Computed values

| Compound | Case | Functional | Remark | Passivation reaction energy (negative if exothermic) exchanging atoms with graphite and H2 molecules (Fermi level at mid-gap of Si) [eV] | Defect passivation energy with CH4 as the reactant and 1/2 H2 as the byproduct (Fermi energy at the center of the silicon bandgap, negative if exothermic) [eV] |
|---|---|---|---|---|---|
| Si dangling bond (backed by two O and one Si) with added CH3 near the interface of SiO2 on Si(110) | 1.4 Å into the a-SiO2 from interface 1 | DFT (r2SCAN) | one site in one model; the site was built around H, so may be tight; a lower structure may be missing; not checked against measurements | -2.10 | -0.86 |